Within r2SCAN+rVV10, a Pca2_1 ZrO₂ (111) slab in vacuum (5 cation layers) (polarization along c, per 46 Å² cell: 2 H₂O on each side, 1 H⁺ removed from the positive side and added to the negative side) (remark: not checked against measurements) is found to have a fraction of the bulk polar displacement present at the slab centre, along the bulk polar direction of 105 %, an absolute in-plane polar displacement of the cations with respect to the anions at mid-film of 0.242 Å and a mid-slab polar offset of cations from anions in the direction of the positive surface of 0.182 Å.
Within r2SCAN+rVV10, a Pca2_1 HfO₂ (101) slab in vacuum (8 cation layers) (polar axis ∥ c, double-sided HCl adsorption at 1 per 36 Å² per face) (remark: not checked against measurements; it may have no barrier to the lower form; only metastable) is found to have a fraction of the bulk polar displacement present at the slab centre, along the bulk polar direction of 52 %, an absolute in-plane polar displacement of the cations with respect to the anions at mid-film of 0.153 Å and a mid-slab polar offset of cations from anions in the direction of the positive surface of 0.063 Å.
Within r2SCAN+rVV10, a Pca2_1 Hf₀.₅Zr₀.₅O₂ (101) slab in vacuum (6 cation layers) (polar axis: c, ordering: alternate Hf/Zr planes, supercell: 1×2, O²⁻ transferred from negative to positive face: 1 per 74 Å²) (remark: not checked against measurements) is found to have a fraction of the bulk polar displacement present at the slab centre, along the bulk polar direction of 114 %, an absolute in-plane polar displacement of the cations with respect to the anions at mid-film of 0.235 Å and a mid-slab polar offset of cations from anions in the direction of the positive surface of 0.230 Å.